DFT results

[DFT (r2SCAN)] SrCa2Ir (space group #63): bulk modulus = 28 GPa
[DFT (r2SCAN)] Ca2InSn3 (space group #65): perceptual lightness L* = 88, redness (a*) = -2, b* coordinate in CIELAB colour space = 3, CIELAB chroma C* = 4
[DFT (r2SCAN)] CaPdCd (space group #62): elastic constant C44 = 33.3 GPa, elastic constant C55 = 19.5 GPa, elastic constant C66 = 23.9 GPa
[r2SCAN+U] quadruple perovskite CeCu3Mn4O12: net magnetic moment μ = 0.55 μ_B/atom
[DFT (r2SCAN)] Ag3Zn4 (space group #176): reflectivity (450 nm) = 60 %, reflectivity (550 nm) = 65 %, reflectivity (633 nm) = 83 %, reflectivity (650 nm) = 84 %
[DFT (r2SCAN)] BaPt (space group #63): elastic constant C44 = 22.2 GPa, elastic constant C55 = 20.4 GPa, elastic constant C66 = 17.8 GPa
[DFT (r2SCAN)] YRu2Si2 (space group I4/mmm): density of states at the Fermi level = 0.42 per eV per atom
[DFT (r2SCAN)] Sc2Ni6Ga (space group #12): average Bader charge of Sc = 1.59 e, average Bader charge of Ni = -0.52 e, average Bader charge of Ga = -0.07 e
[DFT (r2SCAN)] CsPu2F7 (space group #65): electron density-of-states effective mass = 26 m0, CB effective density of states at 300 K = 3.3e+21 cm^-3, energy offset of the next same-spin conduction band = 0.14 eV, energy separation to the next valence band of the same spin = 0.01 eV
[DFT (r2SCAN)] PbCd2NpO6 (space group #146): NN Np–O separation = 2.08 Å, NN Cd–O separation = 2.23 Å, NN Pb–O separation = 2.39 Å
[DFT (r2SCAN)] ZrNb14W (space group Cmmm): average volume per atom = 18.1 A^3/atom
[r2SCAN+rVV10 shifted to the HSE06 gap] C20H18F4N2NiO6 (space group #2): refractive index extrapolated to infinite wavelength = 1.66, clamped-ion dielectric permittivity ε(∞) = 2.75, refractive index at a wavelength of 589 nm = 1.68, long-wavelength birefringence = 0.234, birefringence (λ = 589 nm) = 0.255, Abbe value = 34
[r2SCAN+rVV10] SrAs2 (space group #11): perceptual lightness L* = 66, redness (a*) = 3, b* coordinate in CIELAB colour space = -1, CIELAB chroma C* = 3
[r2SCAN+U+rVV10 shifted to the HSE06 gap] K2LiMnBr5 (space group #36): energy at which direct absorption first reaches 1 per micrometre = 5.04 eV, computed absorption onset relative to the band gap = 0.07 eV, energy at which direct absorption first reaches 10 per micrometre = 5.51 eV, optical absorption coefficient for vertical transitions at a wavelength of 589 nm = 0.00 per μm, ideal solar conversion efficiency of a 0.5 micron thick PV cell without phonon-assisted absorption = 0.0 %
[DFT (r2SCAN)] Cu5AuGe2 (space group #139): NN Cu–Au separation = 2.66 Å, nearest-neighbour spacing d(Cu–Cu) = 2.66 Å, NN Cu–Ge separation = 2.66 Å
[DFT (r2SCAN)] FePdCu (space group #12): Fe magnetic moment = 3.21 Bohr magnetons, Pd magnetic moment = 0.24 Bohr magnetons, Cu magnetic moment = 0.07 Bohr magnetons
[DFT (r2SCAN)] RbK5H6 (space group #12): hole effective mass at 4 degrees from the direction perpendicular to the bc plane = 1.8 m0, m_h* (4° from c) = 1.8 m0, hole mass along the b-axis = 1.9 m0
[DFT (r2SCAN)] CaMgAgAu (space group #216): average volume per atom = 21.0 A^3/atom
[DFT (r2SCAN)] TaCo3Zn2 (space group #65): absolute local spin moment on Co including SOC = 1.18 Bohr magnetons
[hybrid DFT (HSE06)] Ti3IrTe6 (space group #148): magnitude of the largest Ti magnetic moment within atomic spheres = 0.83 Bohr magnetons
[r2SCAN+rVV10] IrTe6I3 (space group R-3c): electron density-of-states effective mass = 0.67 m0, CB effective density of states at 300 K = 1.4e+19 cm^-3, ΔE to next CB = 0.38 eV, hole mass = 0.45 m0, density of states effective mass of holes = 2.2 m0, effective valence band density of states (300 K) = 7.9e+19 cm^-3
[DFT (r2SCAN)] Eu2Ni2Al3 (space group C2/m): Al 3p orbital occupancy per atom = 2.2, occupied Al 3p band center relative to the Fermi level = -2.82 eV
[DFT (r2SCAN)] CrSb2 (space group #15): Cr 3d orbital occupancy per atom = 5.0, occupied Cr 3d band center relative to the Fermi level = -1.93 eV, Sb 5s orbital occupancy per atom = 1.7, occupied Sb 5s band center relative to the Fermi level = -9.42 eV, Sb 5p orbital occupancy per atom = 3.4, occupied Sb 5p band center relative to the Fermi level = -2.96 eV
[r2SCAN+U] LiMnF4·H2O (space group #62): net magnetic moment μ = 0.44 μ_B/atom